Relaxed structures from a DFT study of the etch step *AsH2 + *AsH → *As + AsH3(g) (AsH3 forming from AsH2 and a neighbouring AsH; once the site has reacted with 3 HCl) on bare GaAs(110)

They can include metastable forms, forms that only their symmetry keeps from distorting, and reference structures, such as a clean host or a free molecule. Many lattices were held, and may come from another functional. Learned potentials proposed many of the starting structures, and made any amorphous part.

A slab (30 As, 2 Cl, 30 Ga and 2 H atoms), relaxed in r2SCAN+rVV10 with the first 24 atoms held:
64
Lattice="11.9803 0 0 0 11.2952 0 0 0 22.5" pbc="T T F"
As 1.997 1.584 6
As 5.99 1.583 6
As 9.984 1.584 6
As 1.997 7.231 6
As 5.99 7.231 6
As 9.984 7.231 6
Ga 0 0.397 6.671
Ga 3.993 0.396 6.671
Ga 7.987 0.396 6.671
Ga 0 6.044 6.671
Ga 3.993 6.044 6.671
Ga 7.987 6.044 6.671
Ga 1.996 2.787 8.159
Ga 5.99 2.787 8.159
Ga 9.984 2.787 8.159
As 0 4.211 8.239
As 3.993 4.21 8.239
As 7.987 4.21 8.239
Ga 1.997 8.434 8.158
Ga 5.99 8.434 8.159
Ga 9.984 8.434 8.158
As 0 9.858 8.238
As 3.993 9.858 8.238
As 7.987 9.858 8.238
As 1.995 1.418 10.224
As 5.989 1.407 10.214
As 9.994 1.413 10.221
Ga 0.005 5.632 10.241
Ga 3.979 5.677 10.219
Ga 7.988 5.656 10.234
As 1.98 7.094 10.232
As 9.996 7.073 10.22
Ga 8.005 11.292 10.243
As 5.99 7.1 10.257
Ga 0.007 11.27 10.251
Ga 3.978 11.274 10.256
Ga 5.994 2.919 12.135
As 0.001 4.173 12.212
As 3.951 4.232 12.199
As 8.031 4.218 12.231
As 7.977 9.844 12.212
Ga 1.994 2.74 12.299
Ga 9.992 2.735 12.288
Ga 2.01 8.427 12.32
Ga 9.989 8.403 12.293
As 0 9.864 12.27
As 3.984 9.879 12.259
Ga 5.96 8.421 12.381
Ga 0.027 0.426 13.842
Ga 0.004 6.013 13.767
Ga 3.982 6.044 13.804
Ga 7.985 6.062 13.796
As 5.628 1.589 14.177
Ga 8.632 11.051 14.179
Ga 3.696 11.276 14.241
As 1.963 1.645 14.49
As 10.03 1.642 14.501
As 1.977 7.212 14.474
As 5.982 7.203 14.521
As 10.004 7.214 14.459
H 6.945 1.076 14.733
H 5.41 2.624 15.255
Cl 8.066 10.027 15.994
Cl 3.965 10.078 16.039

A slab (30 As, 3 Cl, 30 Ga and 3 H atoms), relaxed in r2SCAN+rVV10 with the first 24 atoms held:
66
Lattice="11.9803 0 0 0 11.2952 0 0 0 22.5" pbc="T T F"
As 1.997 1.584 6
As 5.99 1.583 6
As 9.984 1.584 6
As 1.997 7.231 6
As 5.99 7.231 6
As 9.984 7.231 6
Ga 0 0.397 6.671
Ga 3.993 0.396 6.671
Ga 7.987 0.396 6.671
Ga 0 6.044 6.671
Ga 3.993 6.044 6.671
Ga 7.987 6.044 6.671
Ga 1.996 2.787 8.159
Ga 5.99 2.787 8.159
Ga 9.984 2.787 8.159
As 0 4.211 8.239
As 3.993 4.21 8.239
As 7.987 4.21 8.239
Ga 1.997 8.434 8.158
Ga 5.99 8.434 8.159
Ga 9.984 8.434 8.158
As 0 9.858 8.238
As 3.993 9.858 8.238
As 7.987 9.858 8.238
As 1.997 1.407 10.209
As 5.99 1.41 10.216
As 9.985 1.421 10.224
Ga 0.002 5.635 10.245
Ga 7.978 5.636 10.246
Ga 3.983 5.678 10.227
As 1.98 7.092 10.229
As 5.994 7.091 10.245
As 9.98 7.054 10.208
Ga 11.971 11.28 10.238
Ga 3.993 11.269 10.264
Ga 8.001 11.285 10.251
Ga 5.956 2.937 12.123
Ga 2.03 2.893 12.151
As 3.976 4.331 12.24
As 3.997 9.826 12.246
As 7.952 9.824 12.208
As 11.964 9.802 12.197
Ga 9.979 2.745 12.288
As 8.011 4.219 12.269
As 11.959 4.206 12.251
Ga 2.014 8.374 12.348
Ga 9.954 8.37 12.279
Ga 5.96 8.343 12.397
Ga 11.838 0.289 13.779
Ga 0.011 6.064 13.82
Ga 7.938 6.07 13.857
As 1.993 1.348 14.084
As 5.662 1.617 14.195
Ga 3.945 5.825 14.227
Ga 8.585 11.014 14.188
Ga 3.939 11.154 14.267
As 10.007 1.614 14.514
As 5.953 7.21 14.548
As 9.976 7.229 14.46
As 1.968 7.258 14.497
H 6.968 1.127 14.784
H 1.873 2.209 15.314
H 5.313 2.618 15.271
Cl 3.788 4.388 15.938
Cl 8.001 10.077 16.036
Cl 3.971 10.131 16.159

A slab (30 As, 3 Cl, 30 Ga and 3 H atoms), relaxed in r2SCAN+rVV10 with the first 24 atoms held:
66
Lattice="11.9803 0 0 0 11.2952 0 0 0 22.5" pbc="T T F"
As 1.997 1.584 6
As 5.99 1.583 6
As 9.984 1.584 6
As 1.997 7.231 6
As 5.99 7.231 6
As 9.984 7.231 6
Ga 0 0.397 6.671
Ga 3.993 0.396 6.671
Ga 7.987 0.396 6.671
Ga 0 6.044 6.671
Ga 3.993 6.044 6.671
Ga 7.987 6.044 6.671
Ga 1.996 2.787 8.159
Ga 5.99 2.787 8.159
Ga 9.984 2.787 8.159
As 0 4.211 8.239
As 3.993 4.21 8.239
As 7.987 4.21 8.239
Ga 1.997 8.434 8.158
Ga 5.99 8.434 8.159
Ga 9.984 8.434 8.158
As 0 9.858 8.238
As 3.993 9.858 8.238
As 7.987 9.858 8.238
As 1.994 1.403 10.205
As 5.992 1.412 10.222
As 9.987 1.42 10.231
Ga 7.991 5.636 10.246
Ga 11.975 5.635 10.243
Ga 3.974 5.69 10.213
As 1.973 7.097 10.231
As 5.997 7.084 10.246
As 9.983 7.06 10.202
Ga 8.005 11.287 10.247
Ga 11.969 11.271 10.244
Ga 3.992 11.273 10.265
Ga 1.95 2.89 12.143
Ga 5.991 2.941 12.126
As 3.96 4.275 12.219
As 11.944 4.263 12.239
As 3.991 9.837 12.249
As 7.974 9.813 12.19
As 11.957 9.798 12.215
Ga 10.019 2.751 12.3
As 8.037 4.224 12.275
Ga 9.968 8.328 12.304
Ga 2.006 8.375 12.357
Ga 5.973 8.38 12.37
Ga 11.806 0.291 13.8
Ga 3.95 6.089 13.853
Ga 8.006 6.079 13.863
As 1.96 1.358 14.084
As 5.618 1.659 14.221
Ga 0.005 5.778 14.183
Ga 8.584 11.007 14.169
Ga 3.9 11.168 14.269
As 9.978 1.615 14.539
As 1.957 7.237 14.5
As 5.979 7.211 14.53
As 10.014 7.231 14.473
H 6.88 1.248 14.945
H 5.173 2.688 15.231
H 1.818 2.227 15.307
Cl 0.041 4.32 15.867
Cl 7.869 10.112 15.996
Cl 3.944 10.178 16.179

A slab (30 As, 3 Cl, 30 Ga and 3 H atoms), relaxed in r2SCAN+rVV10 with the first 24 atoms held:
66
Lattice="11.9803 0 0 0 11.2952 0 0 0 22.5" pbc="T T F"
As 1.997 1.584 6
As 5.99 1.583 6
As 9.984 1.584 6
As 1.997 7.231 6
As 5.99 7.231 6
As 9.984 7.231 6
Ga 0 0.397 6.671
Ga 3.993 0.396 6.671
Ga 7.987 0.396 6.671
Ga 0 6.044 6.671
Ga 3.993 6.044 6.671
Ga 7.987 6.044 6.671
Ga 1.996 2.787 8.159
Ga 5.99 2.787 8.159
Ga 9.984 2.787 8.159
As 0 4.211 8.239
As 3.993 4.21 8.239
As 7.987 4.21 8.239
Ga 1.997 8.434 8.158
Ga 5.99 8.434 8.159
Ga 9.984 8.434 8.158
As 0 9.858 8.238
As 3.993 9.858 8.238
As 7.987 9.858 8.238
As 1.99 1.399 10.202
As 5.993 1.397 10.214
As 9.996 1.414 10.219
Ga 7.994 5.648 10.232
Ga 11.977 5.639 10.239
Ga 3.981 5.695 10.203
As 1.977 7.101 10.24
As 6.002 7.095 10.246
As 9.988 7.074 10.219
Ga 8.013 11.285 10.25
Ga 3.987 11.27 10.264
Ga 11.973 11.258 10.259
Ga 5.997 2.915 12.122
Ga 1.986 2.844 12.168
As 8.041 4.199 12.22
As 11.945 4.192 12.228
As 3.971 4.251 12.184
As 7.986 9.849 12.227
Ga 9.988 2.687 12.312
Ga 1.967 8.435 12.336
Ga 10.009 8.408 12.29
As 3.997 9.839 12.255
As 11.966 9.89 12.267
Ga 5.989 8.399 12.366
Ga 7.992 6.038 13.786
Ga 11.977 6.048 13.78
Ga 3.975 6.068 13.783
As 1.941 1.344 14.102
Ga 11.833 0.061 14.249
As 5.628 1.649 14.217
Ga 8.605 11.05 14.226
Ga 3.882 11.175 14.276
As 9.995 1.649 14.515
As 1.982 7.222 14.493
As 5.989 7.184 14.509
As 9.981 7.223 14.463
H 6.911 1.282 14.928
H 5.185 2.698 15.207
H 1.993 2.227 15.326
Cl 7.894 10.06 15.998
Cl 11.959 10.07 16.006
Cl 4.006 10.109 16.139

A slab (30 As, 3 Cl, 30 Ga and 3 H atoms), relaxed in r2SCAN+rVV10 with the first 24 atoms held:
66
Lattice="11.9803 0 0 0 11.2952 0 0 0 22.5" pbc="T T F"
As 1.997 1.584 6
As 5.99 1.583 6
As 9.984 1.584 6
As 1.997 7.231 6
As 5.99 7.231 6
As 9.984 7.231 6
Ga 0 0.397 6.671
Ga 3.993 0.396 6.671
Ga 7.987 0.396 6.671
Ga 0 6.044 6.671
Ga 3.993 6.044 6.671
Ga 7.987 6.044 6.671
Ga 1.996 2.787 8.159
Ga 5.99 2.787 8.159
Ga 9.984 2.787 8.159
As 0 4.211 8.239
As 3.993 4.21 8.239
As 7.987 4.21 8.239
Ga 1.997 8.434 8.158
Ga 5.99 8.434 8.159
Ga 9.984 8.434 8.158
As 0 9.858 8.238
As 3.993 9.858 8.238
As 7.987 9.858 8.238
As 1.98 1.415 10.214
As 5.99 1.377 10.237
As 10.001 1.414 10.212
Ga 0.001 5.627 10.24
Ga 3.984 5.68 10.214
Ga 7.997 5.676 10.217
As 1.977 7.085 10.222
As 10.004 7.084 10.223
As 5.992 7.108 10.259
Ga 0.001 11.255 10.257
Ga 3.955 11.28 10.253
Ga 8.025 11.279 10.254
Ga 5.984 3.003 12.049
As 0 4.181 12.218
As 3.916 4.231 12.193
As 8.06 4.222 12.197
As 3.982 9.841 12.224
As 8.002 9.842 12.229
Ga 1.969 2.71 12.293
Ga 10.014 2.707 12.293
Ga 1.945 8.424 12.298
Ga 10.039 8.427 12.297
As 0.003 9.933 12.287
Ga 5.992 8.414 12.396
Ga -0.001 6.03 13.774
Ga 3.974 6.063 13.777
Ga 8.006 6.059 13.773
Ga 0.005 0.197 14.244
Ga 3.328 11.07 14.188
Ga 8.646 11.08 14.191
As 1.973 1.679 14.489
As 10.021 1.678 14.49
As 1.983 7.227 14.467
As 5.992 7.172 14.52
As 9.995 7.227 14.464
As 5.979 2.204 14.582
H 5.89 0.856 15.263
H 7.183 2.74 15.31
H 4.889 2.911 15.342
Cl 11.979 10.09 15.941
Cl 4.115 10.154 15.974
Cl 7.82 10.201 15.976

A slab (29 As, 3 Cl and 30 Ga atoms), relaxed in r2SCAN+rVV10 with the first 24 atoms held:
62
Lattice="11.9803 0 0 0 11.2952 0 0 0 22.5" pbc="T T F"
As 1.997 1.584 6
As 5.99 1.583 6.001
As 9.984 1.584 6
As 1.997 7.231 6
As 5.99 7.231 6
As 9.984 7.231 6
Ga 0 0.397 6.671
Ga 3.993 0.396 6.671
Ga 7.987 0.396 6.671
Ga 0 6.044 6.671
Ga 3.993 6.044 6.671
Ga 7.987 6.044 6.671
Ga 1.996 2.787 8.159
Ga 5.99 2.787 8.159
Ga 9.984 2.787 8.159
As 0 4.211 8.239
As 3.993 4.21 8.238
As 7.987 4.21 8.238
Ga 1.997 8.434 8.158
Ga 5.99 8.434 8.159
Ga 9.984 8.434 8.158
As 0 9.858 8.238
As 3.994 9.858 8.238
As 7.987 9.858 8.238
As 1.979 1.424 10.221
As 5.983 1.374 10.183
As 10 1.426 10.229
Ga 0.001 5.635 10.243
Ga 3.989 5.648 10.247
Ga 7.998 5.677 10.222
As 1.989 7.08 10.236
As 9.999 7.095 10.236
Ga 8.015 11.288 10.23
As 5.985 7.1 10.256
Ga 0.002 11.26 10.26
Ga 3.949 11.279 10.251
Ga 6.015 2.946 12.022
As 0.032 4.198 12.235
As 3.956 4.187 12.247
As 8.046 4.225 12.202
As 7.974 9.809 12.207
As 3.953 9.876 12.245
Ga 1.985 2.692 12.328
Ga 10.026 2.771 12.298
Ga 1.948 8.432 12.313
Ga 10.044 8.436 12.326
As 11.979 9.932 12.29
Ga 5.92 8.422 12.375
Ga 8.342 0.315 13.711
Ga 0.001 6.04 13.808
Ga 3.984 6.041 13.812
Ga 7.991 6.048 13.783
Cl 6.202 1.449 13.925
Ga 0 0.168 14.249
Ga 3.517 11.207 14.227
As 1.951 1.667 14.52
As 10.034 1.7 14.519
As 1.995 7.232 14.481
As 5.994 7.2 14.505
As 9.978 7.223 14.478
Cl 11.953 10.087 15.963
Cl 4.429 10.316 15.962

A slab (29 As, 3 Cl and 30 Ga atoms), relaxed in r2SCAN+rVV10 with the first 24 atoms held:
62
Lattice="11.9803 0 0 0 11.2952 0 0 0 22.5" pbc="T T F"
As 1.997 1.584 6
As 5.99 1.583 6
As 9.984 1.584 6
As 1.997 7.231 6
As 5.99 7.231 6
As 9.984 7.231 6
Ga 0 0.397 6.671
Ga 3.993 0.396 6.671
Ga 7.987 0.396 6.671
Ga 0 6.044 6.671
Ga 3.993 6.044 6.671
Ga 7.987 6.044 6.671
Ga 1.996 2.787 8.159
Ga 5.99 2.787 8.159
Ga 9.984 2.787 8.159
As 0 4.211 8.239
As 3.993 4.21 8.239
As 7.987 4.21 8.239
Ga 1.997 8.434 8.158
Ga 5.99 8.434 8.159
Ga 9.984 8.434 8.158
As 0 9.858 8.238
As 3.993 9.858 8.238
As 7.987 9.858 8.238
As 1.986 1.421 10.223
As 5.987 1.382 10.191
As 9.987 1.42 10.223
Ga 0.001 5.646 10.233
Ga 3.992 5.656 10.241
Ga 7.983 5.651 10.242
As 1.99 7.086 10.235
As 9.986 7.083 10.234
Ga 3.964 11.276 10.246
Ga 8.011 11.276 10.249
As 5.989 7.096 10.257
Ga 11.976 11.271 10.253
Ga 5.978 2.886 12.094
As 3.955 4.209 12.247
As 8.007 4.203 12.245
As 11.974 4.197 12.204
As 3.992 9.867 12.229
As 7.976 9.865 12.228
Ga 1.976 2.753 12.29
Ga 9.991 2.756 12.288
Ga 1.996 8.43 12.316
Ga 9.971 8.427 12.315
As 11.973 9.873 12.275
Ga 5.983 8.423 12.371
Ga 11.976 0.439 13.845
Ga 3.985 6.047 13.83
Ga 7.966 6.045 13.821
Ga 11.964 6.027 13.772
Cl 5.97 1.422 13.958
Ga 3.641 11.277 14.163
Ga 8.326 11.276 14.161
As 1.969 1.673 14.487
As 9.998 1.672 14.485
As 1.971 7.22 14.471
As 5.98 7.222 14.526
As 9.981 7.217 14.47
Cl 4.157 10.26 15.988
Cl 7.803 10.269 15.989

A slab (29 As, 3 Cl and 30 Ga atoms), relaxed in r2SCAN+rVV10 with the first 24 atoms held:
62
Lattice="11.9803 0 0 0 11.2952 0 0 0 22.5" pbc="T T F"
As 1.997 1.584 6
As 5.99 1.583 6
As 9.984 1.584 6
As 1.997 7.231 6
As 5.99 7.231 6
As 9.984 7.231 6
Ga 0 0.397 6.671
Ga 3.993 0.396 6.671
Ga 7.987 0.396 6.671
Ga 0 6.044 6.671
Ga 3.993 6.044 6.671
Ga 7.987 6.044 6.671
Ga 1.996 2.787 8.159
Ga 5.99 2.787 8.159
Ga 9.984 2.787 8.159
As 0 4.211 8.239
As 3.993 4.21 8.239
As 7.987 4.21 8.239
Ga 1.997 8.434 8.158
Ga 5.99 8.434 8.159
Ga 9.984 8.434 8.158
As 0 9.858 8.238
As 3.993 9.858 8.238
As 7.987 9.858 8.238
As 5.99 1.347 10.206
As 1.973 1.416 10.211
As 10.007 1.416 10.211
Ga 0 5.63 10.242
Ga 3.981 5.687 10.221
Ga 7.999 5.682 10.223
As 1.974 7.095 10.236
As 10.005 7.093 10.235
As 5.992 7.114 10.265
Ga 0 11.246 10.266
Ga 3.934 11.27 10.258
Ga 8.047 11.269 10.259
Ga 5.988 3.144 11.791
As 3.91 4.216 12.227
As 8.067 4.214 12.231
As 11.979 4.183 12.214
As 3.979 9.864 12.246
As 8.002 9.864 12.247
Ga 1.952 2.689 12.304
Ga 10.026 2.689 12.304
Ga 1.946 8.44 12.32
Ga 10.033 8.439 12.318
As -0.001 9.942 12.306
Ga 5.991 8.439 12.398
Ga 11.977 6.024 13.781
Ga 3.986 6.074 13.792
Ga 7.99 6.074 13.794
Ga 3.385 11.137 14.22
Ga 8.594 11.137 14.222
Ga 0.001 0.213 14.27
As 1.964 1.702 14.509
As 10.017 1.701 14.508
As 1.981 7.22 14.475
As 5.988 7.206 14.524
As 9.996 7.222 14.474
Cl 11.979 10.092 15.951
Cl 4.152 10.189 15.979
Cl 7.813 10.2 15.981
